First-principles data

* tetradymite-type Sb₂SeTe₂, 2D sheet, 1L nanosheet: rSCAN ionisation energy 5.07 eV
* hexagonal Mo₃Te₃Tl(0001) (No. 176), 9.2 Å thick layer: GGA-PBE theoretical minimum direct band gap 0.173 eV